Computed values

Calculations on 2H-WSe2 (space group P63/mmc) doped with 2.0×10²¹ cm⁻³ chlorine occupying 6.25% of the selenium sites (layered bulk crystal, periodic neutral dopants, pristine r2SCAN+rVV10 cell, no SOC) with TASK on r2SCAN+rVV10 geometries (remark: not checked against measurements) yield a share of the conduction band edge on Cl of 2.2 % and a spin splitting of the conduction band edge (minority minus majority) of -0.010 eV.